According to r²SCAN+rVV10, N atom adsorbed on bare Cu2O(111) (coverage 0.81 per nm²) (remark: distant slab atoms move, so it may depend on the cell's size; the surface is metastable, as it has a lower form) has a shortest N-Cu bond length between adsorbate and surface of 1.77 Å.
According to rev-vdW-DF2, NCHO adsorbed on Cu(111) has a minimum adsorbate–surface N–Cu distance of 1.95 Å, a minimum adsorbate–surface O–Cu distance of 2.09 Å, an intra-adsorbate N–C bond length of 1.34 Å, an intra-adsorbate C–H bond length of 1.11 Å and an intra-adsorbate C–O bond length of 1.27 Å.